Relaxed structures from a DFT study of these cases:
- MoCl5 adsorbed on a full inhibitor layer of 3-hexyne (bound by hexyne + H* → C6H11*; 2.7 per nm²) on amorphous WO3 with 4.1 OH per nm² (a model of tungsten's native oxide)
- the reaction MoCl5 → MoCl4* + Cl* at a full inhibitor layer of 3-hexyne (bound by hexyne + H* → C6H11*; 2.7 per nm²) on amorphous WO3 with 4.1 OH per nm² (a model of tungsten's native oxide)
- the reaction O-H* + MoCl5 → O-MoCl4* + HCl at a full inhibitor layer of 3-hexyne (bound by hexyne + H* → C6H11*; 2.7 per nm²) on amorphous WO3 with 4.1 OH per nm² (a model of tungsten's native oxide)
- the reaction O-[C6H11]* + MoCl5 → O-MoCl4* + [C6H11]Cl at a full inhibitor layer of 3-hexyne (bound by hexyne + H* → C6H11*; 2.7 per nm²) on amorphous WO3 with 4.1 OH per nm² (a model of tungsten's native oxide)
- MoCl5 adsorbed on a full inhibitor layer of 3-hexyne (bound by hexyne + H* → C6H11*; 2.7 per nm²), less one molecule per cell, on amorphous WO3 with 4.1 OH per nm² (a model of tungsten's native oxide)
- the reaction MoCl5 → MoCl4* + Cl* at a full inhibitor layer of 3-hexyne (bound by hexyne + H* → C6H11*; 2.7 per nm²), less one molecule per cell, on amorphous WO3 with 4.1 OH per nm² (a model of tungsten's native oxide)
- the reaction O-H* + MoCl5 → O-MoCl4* + HCl at a full inhibitor layer of 3-hexyne (bound by hexyne + H* → C6H11*; 2.7 per nm²), less one molecule per cell, on amorphous WO3 with 4.1 OH per nm² (a model of tungsten's native oxide)
- the reaction O-[C6H11]* + MoCl5 → O-MoCl4* + [C6H11]Cl at a full inhibitor layer of 3-hexyne (bound by hexyne + H* → C6H11*; 2.7 per nm²), less one molecule per cell, on amorphous WO3 with 4.1 OH per nm² (a model of tungsten's native oxide)

They can include metastable forms and reference structures, such as a clean host or a free molecule. Learned potentials proposed many of the starting structures, and made any amorphous part.

A slab (C18Cl5H36MoO75W24, net moment 1 μB), relaxed in r2SCAN+rVV10 with the first 41 atoms held:
159
Lattice="13 0 0 -6.5 11.2583 0 0 0 30" pbc="T T F"
O 9.265 6.312 6
O 4.03 7.802 6.834
O 5.083 1.396 6.901
O 6.802 7.093 6.995
W 8.525 6.497 7.505
O 9.619 2.319 7.848
W 5.19 7.299 7.954
O -4.59 11.031 8.09
O 8.461 4.839 8.161
O -3.351 7.589 8.39
W 5.209 1.922 8.495
O -0.436 8.037 8.541
O 4.078 3.421 8.591
O 6.772 2.964 8.651
O 0 2.267 8.779
O 4.562 5.848 8.786
O 1.914 5.646 9.039
W 8.707 3.062 9.056
O 5.324 8.605 9.173
O 6.236 0.538 9.312
O -2.498 9.727 9.434
O 3.776 1.086 9.534
O 7.17 6.813 9.628
W -1.751 8.041 9.59
W 3.143 4.679 9.686
W -3.952 10.958 9.659
O -5.116 9.355 10.006
O -2.032 6.262 10.066
O 8.383 1.628 10.191
O 9.856 3.882 10.182
O 2.038 3.284 10.321
W 0.402 2.379 10.408
O 1.269 0.734 10.642
W 6.707 8.163 10.662
O -0.513 4.042 10.75
W 7.045 0.512 11.014
O 11.819 1.503 11.228
O 2.555 7.682 11.188
O 1.342 10.29 11.179
O 3.686 5.254 11.291
O -0.996 8.367 11.286
O 5.667 9.822 11.317
W -1.944 4.947 11.438
O 5.251 7.291 11.637
O 5.381 0.172 11.748
O -3.483 10.395 11.763
O 9.237 5.754 11.953
O 7.736 7.896 12.178
W 5.117 11.235 12.214
O -1.008 6.098 12.43
W 3.575 7.017 12.357
O 7.303 1.601 12.548
O 3.255 1.681 12.627
O 3.461 10.99 12.724
O 0.534 2.689 12.825
O 10.564 3.756 12.793
W 3.89 0.138 12.942
W -0.693 8.194 13.175
O -2.72 7.722 13.324
O 1.028 8.773 13.312
W 8.781 6.781 13.351
O 2.278 6.105 13.532
O 3.615 8.462 13.559
O -1.365 9.701 13.744
O 6.105 11.223 13.666
O 7.095 5.921 13.81
O 5.334 0.919 14.227
O 4.555 6.029 14.163
O 6.138 3.385 14.324
O 2.503 3.626 14.348
W 6.967 1.616 14.428
W 2.467 9.717 14.422
O 1.45 11.241 14.443
W 0.687 3.187 14.488
O 9.571 5.441 14.523
O -3.751 10.881 14.467
O 8.629 2.792 14.563
W 10.187 3.67 14.69
O -0.817 4.221 14.707
H -0.697 6.187 14.656
O -0.52 7.144 14.728
O 11.021 1.861 14.766
O 8.222 8.12 14.878
W 6.031 5.032 15.015
W 2.946 5.337 15.132
O 3.98 10.515 15.32
O 0.507 1.723 15.492
W -4.623 9.755 15.593
W 11.826 0.478 15.7
O 1.857 8.981 15.848
O 1.274 4.587 16.011
O 4.354 4.605 16.035
O 6.745 10.416 16.094
O 6.964 1.521 16.28
O 2.639 6.708 16.263
H 2.15 7.588 16.261
O 6.956 5.225 16.43
H 4.241 1.954 16.462
O 10.271 3.857 16.529
H 0.688 5.103 16.585
H -1.632 6.146 16.553
H -1.353 10.893 16.638
O -3.631 9.656 16.965
O 11.454 0.905 17.299
C 6.671 0.865 17.432
C 4.216 1.427 17.418
C 5.28 0.327 17.478
H 3.223 0.991 17.539
C -1.683 5.688 17.535
C -2.258 4.476 17.641
H -0.116 8.008 17.568
H -1.812 8.407 17.865
H 8.585 1.243 18.145
O 4.719 6.768 18.121
H 4.362 2.165 18.208
C -0.925 7.945 18.301
C 7.633 0.768 18.366
Cl 7.762 7.492 18.434
H -1.337 10.994 18.388
H 8.296 3.661 18.566
H 5.829 9.416 18.578
H 10.646 2.677 18.743
C -1.205 6.501 18.696
C 10.449 3.739 18.905
Cl 2.381 4.629 19.021
H -0.295 6.056 19.124
H -0.623 8.523 19.175
C 8.998 3.961 19.346
C 6.607 9.738 19.266
H 0.05 0.606 19.36
C 7.687 8.971 19.388
Mo 4.066 6.167 19.515
H -1.953 6.473 19.497
H 0.464 10.368 19.521
H 8.808 5.013 19.561
H -3.223 9.102 19.623
H 4.216 11.025 19.571
C 7.465 0.069 19.675
H -1.861 4.084 19.678
Cl 2.329 7.702 19.83
Cl 5.421 4.315 19.87
C 6.332 11.007 20.011
H 1.95 11.091 20.082
H 8.78 3.382 20.244
H 5.666 1.111 20.332
C -4.114 9.17 20.254
C 4.869 11.084 20.445
C 6.671 0.894 20.697
H -4.138 10.184 20.656
H 7.155 1.85 20.895
H -6.014 11.101 20.879
H 11.161 0.765 20.961
H -4.027 7.134 21.007
H 4.611 10.257 21.109
Cl 5.109 7.148 21.307
C -4.022 8.154 21.394
H 6.587 0.35 21.639
H -3.104 8.3 21.965
H 8.129 8.253 22.071

A slab (C12Cl4H25MoO75W24, net moment 1 μB), relaxed in r2SCAN+rVV10 with the first 41 atoms held:
141
Lattice="13 0 0 -6.5 11.2583 0 0 0 30" pbc="T T F"
O 9.265 6.312 6
O 4.03 7.802 6.834
O 5.083 1.396 6.901
O 6.802 7.093 6.995
W 8.525 6.497 7.505
O 9.619 2.319 7.848
W 5.19 7.299 7.954
O -4.59 11.031 8.09
O 8.461 4.839 8.161
O -3.351 7.589 8.39
W 5.209 1.922 8.495
O -0.436 8.037 8.541
O 4.078 3.421 8.591
O 6.772 2.964 8.651
O 0 2.267 8.779
O 4.562 5.848 8.786
O 1.914 5.646 9.039
W 8.707 3.062 9.056
O 5.324 8.605 9.173
O 6.236 0.538 9.312
O -2.498 9.727 9.434
O 3.776 1.086 9.534
O 7.17 6.813 9.628
W -1.751 8.041 9.59
W 3.143 4.679 9.686
W -3.952 10.958 9.659
O -5.116 9.355 10.006
O -2.032 6.262 10.066
O 8.383 1.628 10.191
O 9.856 3.882 10.182
O 2.038 3.284 10.321
W 0.402 2.379 10.408
O 1.269 0.734 10.642
W 6.707 8.163 10.662
O -0.513 4.042 10.75
W 7.045 0.512 11.014
O 11.819 1.503 11.228
O 2.555 7.682 11.188
O 1.342 10.29 11.179
O 3.686 5.254 11.291
O -0.996 8.367 11.286
O 5.681 9.832 11.304
W -1.939 4.942 11.445
O 5.246 7.315 11.635
O 5.391 0.164 11.755
O -3.491 10.394 11.778
O 9.211 5.734 12.006
O 7.728 7.882 12.201
W 5.118 11.234 12.208
O -1.011 6.105 12.43
W 3.562 7.014 12.375
O 7.299 1.641 12.526
O 3.269 1.697 12.566
O 3.465 10.981 12.72
O 0.57 2.716 12.819
O 10.604 3.755 12.796
W 3.886 0.16 12.93
W -0.692 8.213 13.172
O -2.716 7.738 13.295
O 1.022 8.796 13.301
W 8.785 6.81 13.373
O 2.257 6.05 13.464
O 3.575 8.451 13.592
O -1.367 9.718 13.744
O 6.114 11.233 13.652
O 4.586 5.847 14.015
O 7.179 6.057 14.136
O 5.331 0.992 14.213
O 6.186 3.503 14.314
O 7.943 0.021 14.419
W 6.924 1.753 14.378
O 2.585 3.559 14.361
W 2.439 9.768 14.426
O 8.684 2.825 14.516
W 0.742 3.193 14.489
O -3.691 10.976 14.505
O 9.666 5.468 14.55
H -0.71 6.208 14.64
W 10.221 3.711 14.709
O -0.789 4.196 14.723
O -0.529 7.162 14.725
O 11.039 1.847 14.782
O -4.632 8.203 14.924
W 3.078 5.293 15.027
W 6.165 5.067 15.318
O 3.983 10.493 15.33
O 0.531 1.73 15.476
W -4.552 9.834 15.631
W 11.836 0.47 15.68
O 1.819 8.995 15.828
O 1.323 4.647 15.933
O 6.771 10.431 16.037
O 4.436 4.552 16.075
O 2.81 6.731 16.085
O 7.033 1.573 16.216
H 2.262 7.557 16.178
H 0.679 5.207 16.39
O 7.317 4.594 16.474
O 5.775 6.788 16.524
O 10.319 3.835 16.554
H -1.627 6.142 16.596
H -1.063 10.7 16.751
H 4.489 1.742 16.882
O -3.628 9.765 17.052
C 7.085 0.681 17.247
O 11.519 0.887 17.294
H 9.116 1.036 17.408
C 5.749 0.101 17.571
C -1.6 5.642 17.56
H -0.219 8.061 17.559
C -2.15 4.418 17.659
C 8.29 0.437 17.783
C 4.687 1.18 17.797
H 3.755 0.719 18.122
Mo 5.852 7.072 18.246
H -1.859 8.341 18.153
H 2.824 9.949 18.307
C -0.894 7.896 18.403
Cl 8.16 7.161 18.505
H -0.655 10.731 18.456
H 5.008 1.892 18.561
H 8.543 3.278 18.624
H 10.984 2.592 18.701
C -1.043 6.413 18.717
Cl 5.868 9.305 18.789
C 2.129 10.653 18.784
C 10.674 3.618 18.905
Cl 3.625 7.151 18.944
H -0.067 5.999 19.007
H 1.249 10.069 19.058
H -0.488 8.425 19.267
C 9.223 3.649 19.392
Cl 5.935 5.121 19.439
H 8.914 4.665 19.634
H -1.688 6.283 19.591
H -1.658 4.013 19.671
H 10.199 0.53 19.762
C 2.812 11.214 20.033
H 9.11 3.027 20.28
H 8.636 0.605 20.591
H 3.129 10.398 20.684
